When Bi on Si's site next to interstitial N in diamond cubic Si (space group Fd-3m) (net spin 1 μB at charge +1 and 0 μB at charge 0) is calculated with DD-r²SCAN (remark: from an extrapolated curve; such barriers missed their lab check, and real ones can be far lower), the ΔE<sub>b</sub> for hole capture, q = 0 (classical, from potential energy curves along the configuration coordinate) is 0.00 eV.